DFT results

compound	space group	theory	lattice constant a [Å]	lattice constant b [Å]	lattice constant c [Å]	β of the conventional cell [°]
MgNiCr3O8	P21	PBE+U	5.037	9.402	5.878	90.10